DFT results

We ran HLE16 on CsCl2 (space group I4/mmm) and found that its computed smallest direct gap is 2.328 eV.
We ran rSCAN on HgAl4As4Se (space group R3m) and found that its computed smallest direct gap is 1.492 eV.
We ran LAK on 27R-SiC (+1.6% biaxial strain in the (0001) plane, other dimensions held) and found that its computed smallest direct gap is 4.061 eV. Experiment gives unstrained SiC (3C, F-43m) a smallest direct gap of 6.0 eV (298 K).
When cesium sodium bismuth bromide (CsNa2BiBr6) (space group R3) is calculated with WC, the computed smallest direct gap is 3.551 eV.
We ran TM on CsMgInBr2Cl4 (space group C2) and found that its computed smallest direct gap is 3.765 eV.
When intermetallic LiZrRhSn (space group F-43m) (-2.25% biaxial strain in the (001) plane, other dimensions held) is calculated with TPSSh, the computed smallest direct gap is 2.290 eV.
When MgGeP2 (space group P-4m2) (-1.5% uniaxial strain along [100]) is calculated with HSE03, the computed smallest direct gap is 0.854 eV, the E_strain is 1.940 meV/atom and the uniaxial tensile stress (negative in compression) is -1.825 GPa. As measured, unstrained MgGeP2 (sphalerite, F-43m) has a band gap of 2.0 eV.
We ran DFT-HSE06 on Cs2Al2As2S (space group C2/m) and found that its computed smallest direct gap is 2.447 eV.
We ran DFT-PBEsol on chalcopyrite AgAlS2 (space group I-42d) (+1.2% biaxial strain in the (001) plane) and found that its computed smallest direct gap is 1.821 eV. In the lab, unstrained AgAlS2 (chalcopyrite, I-42d) shows a band gap of 3.13 eV.
When TaNS (space group R-3m) is calculated with HSE06+D3(BJ), the computed smallest direct gap is 1.513 eV.
When Ag2SiSe3 (space group P2_1/c) (-2.4% uniaxial strain along [010]) is calculated with DFT-HSE06, the computed smallest direct gap is 1.907 eV, the E_strain is 1.526 meV/atom and the uniaxial tensile stress (negative in compression) is -0.821 GPa.
When cesium thallium vanadium selenide (Cs2TlVSe4) (space group I-42m) (at 2 GPa) is calculated with DFT-HSE06, the computed smallest direct gap is 2.308 eV.